DFT results

compound & space group & theory & remark & mixing enthalpy with respect to I-42m Cu2HgSnTe4 and I-42m Ag2HgSnTe4 [meV per atom] \\
\hline
AgCuHgSnTe4 & C2, #5 & HSE06 hybrid DFT & doubtful: it includes the strain energy of another functional's geometry & -0.791 \\